We ran PBEsol on HSE06 geometries on the model's 81 Ge atoms bonded to four Ge in the Ge in a stack of GeO2 on Ge(001) (remark: atoms' shifts narrowly missed their lab check; one small model of the interface) and found that its mean initial-state Ge 2p binding-energy shift (relative to the mean line inside the Ge) is -0.02 eV, its lowest initial-state Ge 2p binding-energy shift (relative to the mean line inside the Ge) is -0.24 eV and its highest initial-state Ge 2p binding-energy shift (relative to the mean line inside the Ge) is 0.15 eV.